Simulation summary

AuBaIO2Sr (C2/m, no. 12) was studied in MACE-MPA-0 (machine-learned potential), where its energy of formation equals -2.00 eV per atom.
Within LDA, ordered Hf0.25Zr0.75Zn (Im-3m, no. 229) is found to have an energy of formation of -0.29 eV per atom.
Within PET-OMAD-S+D3(BJ) (machine-learned potential), ordered AlP0.2As0.8 (R3m, no. 160) is found to have an energy of formation of -0.38 eV per atom.
Within HSE06, Ti4GeSi (I422) (remark: doubtful: it includes the strain energy of another functional's geometry) is found to have an energy of formation of -0.68 eV per atom.
Bi3CaSr (C2/c, no. 15) was studied in rev-vdW-DF2 (remark: doubtful: it includes the strain energy of another functional's geometry), where its energy of formation equals -0.64 eV per atom.
BrCsI2 (R-3m, no. 166) was studied in vdW-DF-cx, where its energy of formation equals -1.35 eV per atom.
Within r²SCAN, TiGe3C4 (P3m1) is found to have an energy of formation of 0.20 eV per atom.
Ge3S2Se2Te2 (P3m1) was studied in HSE06 (remark: doubtful: it includes the strain energy of another functional's geometry), where its energy of formation equals -0.01 eV per atom.
Within LDA, LaS2Tl (R3m, no. 160) (remark: doubtful: it includes the strain energy of another functional's geometry) is found to have an energy of formation of -1.50 eV per atom.
ordered Cd0.5Hg0.5S (Pmc2_1, no. 26) was studied in optB88-vdW, where its energy of formation equals -0.47 eV per atom.
Within rVV10, As2F2O6Zr (P-3m1, no. 164) is found to have an energy of formation of -2.09 eV per atom.
Within PBEsol, HfN6Nb4Ta (P-6m2, no. 187) is found to have an energy of formation of -1.38 eV per atom.
Within SCAN+rVV10, AuCoNi (I4mm, no. 107) is found to have an energy of formation of 0.10 eV per atom.
Within MACE-MPA-0 (machine-learned potential), alpha-Ta2C (P-3m1) is found to have an energy of formation of -0.64 eV per atom. Measurements on it find a formation enthalpy of -203 kJ/mol (298 K).
Within MACE-MPA-0 (machine-learned potential), LaNSc2Se2 (P-3m1, no. 164) is found to have an energy of formation of -1.65 eV per atom.
Within MACE-MPA-0 (machine-learned potential), VAg2 (Cmcm) (remark: not the ground state) is found to have an energy of formation of 0.37 eV per atom.